Computed values

optB88-vdW//rev-vdW-DF2 predicts that the reaction Ti(N(CH3)2)3(Cp)* → Ti(N(CH3)2)3* + (Cp)* on Si-terminated C54-TiSi2(111) precovered with 8.8 Cl per nm² (A = 1.82 nm²) (remark: the same calculation in rev-vdW-DF2 missed its lab check on clean surfaces' barriers; the surface itself rearranges; counts from the reactant's rearranged layer; may include a further rebuilding of the surface; a lower path may have been missed) has a transition-state level on the energy profile, with the gas-phase reactant as zero of 0.58 eV. DFT-r2SCAN predicts that hafnium-doped Zn₂SnO₄ (P₄₁₂₂) with Hf substituting on 6.25% of Sn sites (7.7×10²⁰ cm⁻³) (without spin-orbit coupling, periodic arrangement of neutral dopant atoms, undoped bulk r2SCAN cell dimensions) (remark: the same calculation in HSE06 missed its lab check) has a calculated change in the gap between the host-like VBM and CBM on doping of 0.079 eV. RPBE gives W substituting for Al at the coincidence interface of RuAl(110) with N-terminated TiN(111) (one solute atom per 1.64 nm², matched at 13:21 surface cells, rotated by 11.3°, TiN strained by 1.7% and -1.2%) (remark: the same calculation in r2SCAN missed its lab check; an idealized interface, with no sites tried inside the TiN) a Rice-Wang change in work of separation per solute atom, solute on the RuAl fracture surface (negative if embrittling) of -0.08 eV. r²SCAN with HSE06 band edges gives Mn on the Al site in rhombohedral lanthanum aluminate (R3̄c, #167) (remark: less sure for a partly filled d or f shell; r2SCAN misplaces the host's 4f levels; the host's gap may be too narrow; this method missed its lab check) a (+/0) defect level above the top of the valence band of 3.12 eV, a (+/0) defect level below the bottom of the conduction band of 2.20 eV, a (0/-) defect level above the top of the valence band of 3.81 eV and a (0/-) defect level below the bottom of the conduction band of 1.51 eV. PBEsol on rescaled r²SCAN geometries gives cleavage through a sheet of interstitial H in the (0001) plane of Ru (P63/mmc) (5.26 H per nm² or 1 per 3 primitive cells of the plane, neutral cell, cut between atomic planes 2.13 Å apart) (remark: not checked against measurements) a W_sep(with H) − W_sep(pure) per H atom for rigid cleavage of -1.04 eV, a peak cohesive stress in unrelaxed cleavage, approximated by the stress at r2SCAN's peak-stress opening of 38.1 GPa and a peak traction change Δσ_max/σ_max,0 relative to the pure crystal (estimated at the r²SCAN peak opening) of -9.5 %. DFT-r2SCAN predicts that migration of the S interstitial in ruthenium dioxide (P4₂/mnm, #136) (highest saddle for diffusion along [001], S coordinated by 2 O and 1 Ru, host Ru off lattice sites) (remark: run without spin, though r2SCAN would give the crystal moments; rough, from a coarse k-mesh) has a relaxation volume ΔV_rel of 15.6 Å³. DD-PBE0 on HSE06 geometries predicts that a F–Ti defect pair (F_O–Ti_Zr) in baddeleyite (zirconia) (charge -1, spin 1, on the O site with 3 Zr at a mean 2.09 Å, about C1 symmetry, nucleus: O with 3 Zr at 2.11 to 2.22 Å and 1 Ti at 2.18 Å, 2.18 Å from the atom with the most spin) has a ¹⁷O isotropic hyperfine coupling constant of 1.62 MHz, a ¹⁷O dipolar hyperfine coupling T (A∥ = a_iso + 2T) of -1.57 MHz, a ¹⁷O nuclear quadrupole coupling e²Qq/h of 0.40 MHz and a net spin within the atom's Voronoi cell of 0.046 electrons. DFT-HSE06 predicts that an Ag–vacancy defect pair (Ag_Zn–Va_O) in zinc oxide (net spin moment: 1 μB for charge 0, 0 μB for charge -1) (remark: one charge is never the lowest (negative U); such values missed their lab check) has a ΔE_rel at q = 0, initial geometry q = -1 of 0.76 eV, a dimensionless Huang–Rhys coupling constant S for the defect relaxing in charge state 0 from its charge -1 geometry of 34, an effective vibrational energy ħΩ of the charge 0 state along the 0/-1 configuration coordinate of 18 meV, a ΔE_rel at q = -1, initial geometry q = 0 of 0.81 eV, a dimensionless Huang–Rhys coupling constant S for the defect relaxing in charge state -1 from its charge 0 geometry of 30 and an effective vibrational energy ħΩ of the charge -1 state along the 0/-1 configuration coordinate of 23 meV. r²SCAN molecular dynamics predicts that one impact of a neutral 25 eV Ar atom on chlorinated monoclinic HfO₂(1̄11) with 2.3 terminal and 6.9 bridging Cl per nm² (incident along the surface normal, impact point 0.1 Å from the centre of the widest gap among the topmost atoms, path 0.14 Å from O at 0.6 Å below the top and 1.89 Å from Hf at 0.1 Å below the top, substrate at 0 K) (remark: not checked against measurements; one trajectory, not a mean) has a θ_out of reflected Ar w.r.t. the surface normal of 9 deg and a total scattering angle of reflected Ar with respect to the incident beam direction of 171 deg. DFT-r2SCAN predicts that V_O + N near the interface of o-Hf₀.₅Zr₀.₅O₂(100) on amorphous SiO₂ (in o-Hf₀.₅Zr₀.₅O₂, 0.7 Å away from interface 1) (remark: one site in one model; the defect moves or rebonds away from this site; includes a wider rearrangement of the stack; the same calculation in HSE06 missed its lab check) has a Fermi energy, from the orthorhombic Hf₀.₅Zr₀.₅O₂ VBM, at which charge states +3 and +1 are equally stable of 1.59 eV. RPBE//rev-vdW-DF2 predicts that SiH2I adsorbed on Si-terminated MnP-type RhSi(011) (axes b < a < c) precovered with 8.2 I per nm² (1.58 nm² cell) (remark: the same calculation in rev-vdW-DF2 missed its lab check on clean surfaces; the layer rearranges into a higher form than its reference, and a lower one may exist; an adsorbed state may be short-lived) has a formation energy taking SiH₄(g), HI(g) and H₂(g) as reference states of 1.20 eV and a change in adsorbate binding energy from the clean surface (positive = weakened, negative = strengthened) of 2.66 eV. RPBE ΔSCF on r²SCAN+rVV10 geometries predicts that a surface Cu atom (bonded to 8 Cu, and to C and Al of the adsorbate; 0.2 Å above the adsorbate-free surface's top heavy atom) beside the adsorbed product of the step AlMe3 → AlMe2* + Me* on adsorbate-free Cu(100) (adsorption density 0.99 nm⁻²) (remark: its lab check passed, but had no case like this; the product may have lower forms) has a Cu 2p3/2 core-level binding energy (CLBE, Fermi-level reference, aligned to one measured peak) of 932.69 eV and a Cu 2p3/2 BE shift from the substrate signal of -0.12 eV. DD-PBE0 on HSE06 geometries gives Hg on the Ga site in monoclinic gallium oxide (charge 0, spin 1/2, on the Ga site with 6 O at a mean 2.00 Å, about C1 symmetry, nucleus: O with 3 Ga at 1.87 to 2.10 Å and 1 Hg at 2.23 Å, 2.23 Å from the atom with the most spin) a ¹⁷O isotropic hyperfine coupling constant of -41.2 MHz, a ¹⁷O dipolar hyperfine coupling T (A∥ = a_iso + 2T) of -24.3 MHz, a ¹⁷O nuclear quadrupole coupling e²Qq/h of -2.43 MHz and a net spin within the atom's Voronoi cell of 0.141 electrons. transition-state theory with Eckart tunneling on PBE0-D3(BJ)//ωB97X-D3(BJ) gives the gas-phase protolysis Co(EtCp)2 + HI → Co(EtCp)I + EtCpH (EtCpH: 1-ethylcyclopentadiene) (remark: the same calculation in ωB97M-V missed its lab check on rates; needs a change of spin, so may be far slower) a log10 of the high-pressure-limit rate constant (cm³ molecule⁻¹ s⁻¹) at 100 °C on the quartet surface of -19.2, a log10 of the high-pressure-limit rate constant (cm³ molecule⁻¹ s⁻¹) at 200 °C on the quartet surface of -17.9, a log10 of the high-pressure-limit rate constant (cm³ molecule⁻¹ s⁻¹) at 300 °C on the quartet surface of -17.1 and a log10 of the high-pressure-limit rate constant (cm³ molecule⁻¹ s⁻¹) at 400 °C on the quartet surface of -16.5. DFT-PBEsol gives C diffusion along the coincidence interface of W(001) with TiN(001) (8:9 surface unit cells, twist angle 45°, in-plane strain in TiN of -0.2% and -0.2%) (remark: the same calculation in r2SCAN missed its lab check; an idealized interface) a ΔE_sub of C relative to the most stable C state there of 0.54 eV and an energy of C in the interstitial position above its ground-state configuration there of 0.00 eV. DFT-r2SCAN gives interstitial H next to interstitial H in zinc-blende ZnS (F-43m) (charge 0, D2d symmetry, local vibrational mode: the 3rd highest of 4, mainly a rattling of the whole H2 molecule) a wave number within the harmonic approximation of 660 cm⁻¹, a harmonic vibrational frequency (64-site supercell, single k-point) of 662 cm⁻¹ and a harmonic wavenumber with deuterium substituted for both of the defect's hydrogen atoms of 479 cm⁻¹. r²SCAN on HSE06 geometries predicts that a Bi–vacancy defect pair (Bi_Si–Va_Si) in silicon (charge 0, spin 1/2, about Cs symmetry, nucleus: Si with 3 Si at 2.34 to 2.35 Å and 1 Bi at 2.71 Å, 4.57 Å from the atom with the most spin) (remark: the ground state is unsure; may be spin-contaminated) has a net spin within the atom's Voronoi cell of -0.077 electrons. PBEsol ΔSCF on r²SCAN+rVV10 geometries predicts that a Br atom (bonded to Ti) of intact adsorbed TiBr4 on Ir(111) with a quarter monolayer of O adsorbed at fcc hollows in a (2×2) pattern (adsorption density 0.98 nm⁻²) (remark: not checked against measurements; at best metastable, as a reacted form is lower; a bond of the surface opens) has a ΔBE(Br 3d5/2) vs. Br bonded to Ti in TiBr₄(g) (adsorbate-free surface work function Φ added) of -1.86 eV. DFT-r2SCAN gives Cu_Co at the Σ3 (112)[11̄0] STGB in fluorite-structured CoSi₂ (substitutional at the most open Co site, one solute per 1.04 nm²) (remark: not checked against measurements) an E_seg relative to a substitutional site in bulk CoSi₂ (negative if bound) of 0.00 eV. r²SCAN+rVV10 predicts that the ligand transfer F* + AlCl2(CH3) → Cl* + AlFCl(CH3), which hands Cl to a top La atom (originally bonded to 9 F) on LaF3(0001) (1.33 nm² cell) (remark: other bonds change too) has a r(Cl-La) at the TS, bond formed of 2.91 Å, a r(Al-F) at the TS, bond formed of 1.77 Å, an Al-Cl separation at the saddle point (bond broken in the reaction) of 2.67 Å and an ω_imag at the TS, lower bound on its absolute value of 91 cm⁻¹. rev-vdW-DF2//r²SCAN+rVV10 predicts that the reaction H* + H* → H2(g) (recombinative desorption) at neighbouring atoms of two dimers in one row (Si-H and Si-H) on H-covered Si0.25Ge0.75(001)-2×1, strained to the lattice of Si (−3.0%) (2.36 nm² cell) (remark: not checked against measurements; one random arrangement of the alloy) has an energy of reaction including desorption of the gaseous product of 2.27 eV, a reaction energy to the adsorbed products, before desorption of 2.20 eV and a desorption energy of the gas-phase product of 0.07 eV. PBE0-D3(BJ)/SMD//B3LYP-D4 predicts that the aqueous reaction between the OH⁻ anion and Si(SiH₃)₃-H (a cluster analogue of silicon) that breaks the Si–H bond (with 4 extra explicit water molecules and 1 M etchant, via an associative route) (remark: this method missed its lab check) has a Gibbs energy change ΔG for forming the prereaction complex from the separated reactants at 25 °C of 28.6 kJ/mol, a G_rel of the 1st TS (forming Si–O bond, 25 °C, zero at separated reactants) of 56.1 kJ/mol, a Gibbs free energy of the intermediate (adduct) relative to the separated reactants at 25 °C of 43.8 kJ/mol, a relative Gibbs energy of TS2 (Si-H cleavage and H transfer, 25 °C, separated reactants = 0) of 70.8 kJ/mol and a Gibbs free energy change from the separated reactants to the product complex at 25 °C of -42.4 kJ/mol. RPBE//r²SCAN+rVV10 predicts that the etch step (*Si)GeF3 + HF(g) → *SiH + GeF4(g) (HF breaking the last Ge-Si back bond; once the site has reacted with 2 F2) on Si0.5Ge0.5(100)-(2×1), with one F on each dimer atom (at the Ge that starts bonded to F at 1.70, F at 1.76, F at 1.76, F at 2.27 and Si at 2.37 Å, whose 2.37 Å bond breaks, 1.22 nm² cell) (remark: r2SCAN+rVV10 missed its lab check on barriers; may include the relief of strain in an etched pit; one random arrangement of the alloy; other bonds change too) has a reverse activation barrier with respect to the adsorbed final state of 2.50 eV. rev-vdW-DF2 predicts that the sublimation Ga2(C5H9O2)2(C4H9)4(s) → Ga2(C5H9O2)2(C4H9)4(g) (C5H9O2 has SMILES [O-]CC1CCCO1, C4H9 has SMILES [CH2-]C(C)C) (1-formula-unit primitive cell of a hypothetical P1̄ molecular crystal, packed as in the analogous Al compound) (remark: this method missed its lab check on differences between like compounds; probably too high, as the crystal has no thermal expansion or disorder) has a S_gas − S_solid at 298 K and 1 bar of 302 J/(mol K).